Q: What does r2SCAN+rVV10//rev-vdW-DF2 give for the splitting of surface-bound SiH2Cl2 into adsorbed SiHCl2 and one hydrogen adatom on the silicon-terminated (111) face of NiSi2 precovered with 8.7 chlorine atoms per square nanometer (slab area 1.15 × 10⁻¹⁴ cm² per cell) (remark: not checked against measurements; the surface itself rearranges; an adsorbed state may be short-lived)?
A: The reaction energy for separately adsorbed reactants and products is 0.95 eV.

Q: What does transition-state theory on RPBE//r2SCAN+rVV10 give for the reaction SiH2Cl2(g) → SiH2Cl* + Cl* (dissociative adsorption; SiH2Cl goes to the Ge atom and Cl to the Sn atom) at neighbouring atoms of two dimers in one row (bare Ge and bare Sn) on otherwise H-passivated Ge(001)-2×1 surface (slab model with a 2.56 nm² lateral cell) (remark: r2SCAN+rVV10 missed its lab check on barriers)?
A: The lg(r/s⁻¹) per free surface site, gas → TS, 1 Torr, 300 °C is -6.4, the lg(r/s⁻¹) per free surface site, gas → TS, 1 Torr, 400 °C is -5.2 and the lg(r/s⁻¹) per free surface site, gas → TS, 1 Torr, 500 °C is -4.4.

Task: estimate the r2SCAN meta-GGA result for a silicon vacancy close to the Si(111)/SiO2 interface (Δz = 3.8 Å into Si from interface 2, site with coordination 4 (all Si)) (remark: one site in one model; a nearby site is lower; a lower state of another sort isn't counted; includes a wider rearrangement of the stack; the defect moves or rebonds away from this site; the same calculation in HSE06 missed its lab check).
Answer: spacing of the (q/q−1) and (q+1/q) charge transition levels, U_eff = ε(q/q−1) − ε(q+1/q), at q = 0 1.09 eV and spacing of the (q/q−1) and (q+1/q) charge transition levels, U_eff = ε(q/q−1) − ε(q+1/q), at q = -1 0.11 eV

Task: estimate the r2SCAN on HSE06 geometries result for Ti_{Mg}–Sc_{Mg} in magnesium oxide (MgO) in Fm-3m (charge +1, spin 1, about C2v symmetry, nucleus: O with 1 Sc at 2.13 Å and 5 Mg at 2.13 Å, 4.65 Å from the atom with the most spin, mean of 2 alike) (remark: in a test radical the isotropic part was over 25% off the all-electron value).
Answer: isotropic hyperfine parameter a for ¹⁷O -0.36 MHz and ¹⁷O dipolar hyperfine coupling T (A∥ = a_iso + 2T) -0.39 MHz

Q: What does r2SCAN meta-GGA give for F on O's site next to a vacancy of Ga in β-Ga2O3 in C2/m (on the Ga site with 4 O neighbours at a mean 1.84 Å and the O site with 3 Ga neighbours at a mean 1.91 Å, net spin 3 μB at charge +1 and 2 μB at charge 0, in a metastable form at charge +1) (remark: one charge would lose its carrier to a band; the host also self-traps holes; such energies were too low in their lab check)?
A: The Franck-Condon photoionization energy for hole release from charge +1 is 0.63 eV.

Q: What does DFT (PBEsol) give for the band of the Si-O stretch of OH bonded to Si (mixed with the motion of the slab's own bonds; 2 modes per cell) at the reacting site after the step O-HfI3* + H2O → O-HfI2(OH)* + HI (earlier: HfI4 binds at O-H and loses I as HI) on hydroxylated α-cristobalite SiO2(101) (single silanols, 4.9 OH/nm²) (computational cell 1.6 nm² in area) (remark: not checked against measurements; the product may have lower forms; rough, from few k-points)?
A: The total in-plane IR intensity per cell (both components added) is 210 km/mol.

Task: estimate the TASK result for a Si vacancy near the interface of SiO2 on the (1-100) face of 4H-SiC (distance to interface 1: 2.8 Å, within 4H-SiC, site coordination: 4 C) (remark: one site in one model; one charge is only metastable; the same calculation in HSE06 missed its lab check).
Answer: Fermi level above the 4H-SiC VBM at which charge states -3 and -4 have equal formation energy 3.20 eV

Q: What does DFT (PBEsol) give for P on Si's site near Si on Nb's site in niobium disilicide (NbSi2) in P6222 (remark: not checked against measurements)?
A: The formation energy relative to that of off-center P on Nb's site is -0.12 eV.

Task: estimate the DD-PBE0 on HSE06 geometries result for F_{O}–F_{O} in HZO (HfZrO4) in Pc (polar orthorhombic phase, Hf and Zr in alternate (001) planes, charge -1, spin 1/2, on the O site with 1 Hf and 2 Zr at a mean 2.11 Å and the O site with 1 Hf and 2 Zr at a mean 2.11 Å, about C1 symmetry, nucleus: Zr with 6 O at 2.09 to 2.55 Å and 1 F at 2.14 Å, 3.31 Å from the atom with the most spin) (remark: hardly checked against measurements for such a metal; this charge is never the stable one; the orbital term is left out, and may be large; the isotropic part lacks core polarization).
Answer: Zr-91 spin-dipolar hyperfine constant A_dip (A∥ = A_iso + 2A_dip) -8.10 MHz

Q: What does ωB97M-V without VV10//ωB97X-D3(BJ) give for gaseous Cr(CO)5(OH2) (name: aquapentacarbonylchromium)?
A: The magnitude of the dipole moment is 5.09 D.

Q: What does r2SCAN on HSE06 geometries give for Lu_{Hf}–In_{Hf} in monoclinic hafnium oxide (charge -1, spin 1/2, about C1 symmetry, nucleus: Lu with 7 O at 2.15 to 2.30 Å, part of the defect, 2.23 Å from the atom with the most spin) (remark: this charge is never the stable one; the isotropic part lacks core polarization)?
A: The isotropic hyperfine constant a_iso of lutetium-175 is -24.7 MHz and the anisotropic ¹⁷⁵Lu hyperfine constant b (A∥ = a + 2b) is 2.28 MHz.

Q: What does rev-vdW-DF2 give for the reaction H2O* → OH* + H* on Rh(111) precovered with 1.9 (Cp) per nm² (1.57 nm² cell) (remark: this method missed its lab check on clean surfaces' barriers; it binds differently on the clean surface; the clean surface's cell may differ in width)?
A: The TS energy shift, covered minus clean surface, gas-referenced is -0.08 eV.

Q: What does harmonic transition-state theory on RPBE//rev-vdW-DF2 give for the reaction ZrI4(a) + H(a) → ZrI3(a) + HI(a) on Al-terminated (110) D0₂₃-ZrAl3 (remark: the saddle is only one stage's, and another may be higher; DFT didn't follow the whole path)?
A: The log10 of the forward reaction rate per site in s⁻¹ at unit coverages and 200 °C is -9.1, the log10 of the forward reaction rate per site in s⁻¹ at unit coverages and 300 °C is -5.1, the log10 of the forward reaction rate per site in s⁻¹ at unit coverages and 400 °C is -2.3 and the log10 of the backward rate constant in site⁻¹ s⁻¹ at 300 °C and unit coverages is 7.9.

Task: estimate the result of a collision-limit estimate on ωB97M-V//PBE0-D3(BJ) for the gas-phase reaction Ga(SiCl3)Cl2 → GaCl2 + SiCl3 (remark: not checked against measurements).
Answer: upper-bound log10 k(p→∞) at 400 °C, with k in s⁻¹ -2.4

Task: estimate the HSE06-D3(BJ)//r2SCAN+rVV10 with a ωB97M-V cluster correction result for the etch step (*Si)3SiH + Br(g) → (*Si)3Si• + HBr(g) (Br• taking H) on slab of Si(111) whose top-layer atoms are each capped with one H (simulation box with 1.15 nm² in-plane area) (remark: not checked against measurements; the product is barely a minimum).
Answer: energy required to desorb the volatile reaction product 0.14 eV

Q: What does HSE06 on r2SCAN geometries give for an O atom (bonded to 1 In, 1 Ga and 1 Zn at 1.86 to 2.05 Å) in amorphous In-Ga-Zn oxide (In:Ga:Zn = 1:4:1) (defect-free, quenched sample 7) (remark: such values missed their lab check; a learned potential made the glass)?
A: The ¹⁷O quadrupolar coupling constant C_Q is 5.37 MHz.

Q: What does HSE06 on r2SCAN geometries give for an In atom (bonded to 5 O; 3.89 Å from the defect) at an O vacancy (charge +2; the missing O was bonded to 2 In and 1 Zn; nearest metals Zn at 1.7 Å, In at 2.5 Å, In at 2.6 Å, In at 3.4 Å and In at 3.5 Å) in amorphous In-Ga-Zn oxide (In:Ga:Zn = 10:1:1) (remark: such values missed their lab check, which had only other elements; a learned potential made the glass)?
A: The nuclear quadrupole interaction constant C_Q(¹¹⁵In) is 276 MHz.

Task: estimate the ωB97M-V/C-PCM//B3LYP-D4 result for HO2⁻ oxidation of the Si-Si bond in SiF3-SiF3, a cluster model of silicon, in water (extra explicit H2O: 3, etchant: 1 mol/L, reaction type: multistep oxidation) (remark: this method missed its lab check).
Answer: Gibbs free energy of the product complex relative to the separated reactants at 25 °C -685.8 kJ/mol

Q: What does transition-state theory on r2SCAN+rVV10 give for the reaction Ti-O + H2 → Ti-H + H-O of one molecule with one Ti-O bond in amorphous SrTiO3 (at one 1.79 Å bond picked for a low transition state, with the attacked Ti bonded to 5 O, and the leaving O to 1 Ti and 3 Sr at angles of 108°, 119° and 131° to the bond) (remark: not checked against measurements; a learned potential made the glass; other bonds change too; the search is unsure in glasses with a metal; reducing the cations instead may be far more favourable; includes the molecule's move from another atom, where it may react more easily; the attacked bond doesn't fully break; no tunnelling or back reaction)?
A: The log10 of the rate constant in s⁻¹ from the pre-reaction complex at 400 °C is 10.1 and the log10 of the rate constant in s⁻¹ from the pre-reaction complex at 900 °C is 11.2.

Task: estimate the binary-encounter-Bethe (BEB) theory on G0W0 levels//ωB97X-D3(BJ) result for gaseous TiCl(NH2) (name: amidochlorotitanium) (remark: not checked against measurements).
Answer: kiz (Maxwellian, Te = 2 eV) 5.6e-16 m³/s, kiz (Maxwellian, Te = 3 eV) 3.7e-15 m³/s, kiz (Maxwellian, Te = 5 eV) 2e-14 m³/s and kiz (Maxwellian, Te = 10 eV) 8.8e-14 m³/s

Task: estimate the r2SCAN+rVV10 result for one H2 molecule in amorphous Y2O3 (at one cell's lowest site, centred 2.44 Å from the nearest atom of the undisturbed glass, closest contact H to O 2.27 Å, at rest) (remark: a learned potential made the glass; for the intact gas, which may also react with the glass).
Answer: Bader charge q_mol of the molecule -0.05 e, molecular bond distance d_mol 0.756 Å, maximum displacement magnitude among the glass matrix atoms 0.17 Å and host strain energy 0.03 eV

Q: What does HSE06 hybrid DFT give for V_{In}–Si_{Ga} in IGZO (InGaZnO4) in P2/m (cations ordered, In site with 6 O at a mean 2.19 Å, net moment 1 μB at charge +1 and 2 μB at charge 0, taken in its metastable configuration at charge +1 and at charge 0) (remark: the same atoms are lower as another defect; may be a broken-symmetry spin state; one charge is never the lowest (negative U); depends on the cell's size)?
A: The (0/+1) donor level above the valence band is 0.05 eV and the (0/+1) donor level below the conduction band is 2.97 eV.

Task: estimate the DD-PBE0 on HSE06 geometries result for the point defect Co_{Si} in sinoite (disilicon dinitride oxide) (charge 0, spin 5/2, about C1 symmetry, nucleus: Si with 1 O at 1.62 Å and 3 N at 1.71 to 1.73 Å, 3.06 Å from the atom with the most spin).
Answer: spin-up minus spin-down electron count in the atom's Voronoi cell 0.015 electrons

Q: What does HSE06 hybrid DFT give for N_{O}–Hf_{La} in hexagonal lanthanum oxide in P-3m1 (lowest-energy configuration for each charge state) (remark: the supercell may bias an open shell's anisotropy; its two charges lie on unlike sites or axes; not checked against measurements)?
A: The ε(+3/0) − E_VBM at ΔV/V = -1.5% (hydrostatic) is 2.062 eV, the ε(+3/0) − E_VBM at ΔV/V = +1.5% (hydrostatic) is 2.109 eV, the (+3/0) charge transition level above the VBM at -2% biaxial strain in the (001) plane is 1.967 eV, the (+3/0) charge transition level above the VBM at +2% biaxial strain in the (001) plane is 2.107 eV, the (+3/0) charge transition level above the VBM at -1% strain under uniaxial stress along [100], most favorable defect orientation is 2.049 eV and the (+3/0) charge transition level above the VBM at +1% strain under uniaxial stress along [100], most favorable defect orientation is 2.084 eV.